DFT results

[hybrid DFT (HSE06)] ZrSiGe2 in Pmm2: calculated Eg = 0.00 eV
[hybrid DFT (HSE06)] hexagonal close-packed lutetium, uniaxial [11-20] strain of -1.5%: calculated Eg = 0.00 eV; vs experiment: unstrained Lu (P63/mmc): band gap 0 eV (a metal, no gap)
[HISS] Bi4CuPd3Sr2 in P-4m2, uniaxial [100] strain of -2.4%: calculated Eg = 0.00 eV
[rVV10] Nb2FeS6 in Cm, +1.6% strain along [010], no Poisson relaxation: calculated Eg = 1.05 eV
[GW (G₀W₀@PBEsol)] rhombohedral sulphur in R-3, -2.25% (11-20) biaxial strain, out-of-plane dimension fixed: calculated Eg = 3.60 eV; vs experiment: unstrained S (native sulfur, Fddd): band gap 2.6 eV (approximate)
[DD-r²SCANH] Ge2H6O2S in Cmcm: calculated Eg = 5.98 eV
[PBEsol+D3(BJ)] indium bismuthide in P4/nmm, (100) in-plane biaxial strain of +3%: calculated Eg = 0.00 eV
[hybrid DFT (HSE06)] HgCd4Se2Te3 in R3m, uniaxial [11-20] strain of +1.2%: calculated Eg = 0.70 eV